Calculations on LiVWS4 (Pmma) with r2SCAN+rVV10 yield a calculated density of 5.38 g/cm3, a decomposition energy (negative if stable) of 27 meV atom⁻¹ and a cohesive energy (E_coh) of 5.05 eV atom⁻¹.

With r2SCAN meta-GGA, we obtain for Na6O4Zn (P63mc, no. 186) a shear modulus G of 30 GPa and a Young modulus of 79 GPa.

With HSE06 hybrid DFT, we obtain for Li2Nb4O11 (R3c, no. 161) a clamped-ion dielectric permittivity ε(∞) of 4.81, a frequency of the lowest Γ-point optical mode of 32 cm⁻¹ and a highest Γ-point phonon frequency including LO–TO splitting of 913 cm⁻¹.

With r2SCAN meta-GGA, we obtain for CdIn (I41md) an E_form of 0.02 eV atom⁻¹.

Calculations on Ge2Mn4O18Ti3 (C2/m, no. 12) with r2SCAN+U yield a frequency of the lowest Γ-point optical mode of 141 cm⁻¹.

With r2SCAN+rVV10, we obtain for ordered FeSe1.5S0.5 (P21, no. 4) a shear modulus G of 118 GPa and a Young modulus of 274 GPa.

With G₀W₀@r2SCAN, with spin-orbit coupling where it matters, at 300 K, we obtain for KNbSe2 (Cm, no. 8) an electron DOS effective mass (G0W0) of 5.63 m_e.

Calculations on AuK4O (Cmcm, no. 63) with optB86b-vdW yield a magnetic moment of 0.00 Bohr magnetons per atom.

With r2SCAN meta-GGA, we obtain for Pt2Cu3 (P63/mmc) a magnetic moment of 0.00 Bohr magnetons per atom.

Calculations on Al2Bi2Pd2Si8W5 (I4/mmm, no. 139) with a learned potential, on a structure that the potential relaxed and DFT didn't yield a mean atomic volume of the structure optimised with a machine-learned potential and not with DFT of 15.39 A^3/atom, an energy of formation ΔEf from a machine-learned interatomic potential at the geometry optimized with that potential rather than DFT of -0.297 eV atom⁻¹ and an energy relative to competing phases from a machine-learning potential, on a geometry optimized with the potential but not with DFT of 95 meV atom⁻¹.

With r2SCAN meta-GGA, we obtain for TiW3 (Immm, no. 71) a calculated density of 15.71 g/cm3, a decomposition energy (negative if stable) of 23 meV atom⁻¹, a cohesive energy (E_coh) of 7.20 eV atom⁻¹ and a density of states at the Fermi level of 0.74 per eV per atom.

With r2SCAN+U, we obtain for lithium chromite (Fd-3m, no. 227) a magnetic moment of 0.00 Bohr magnetons per atom.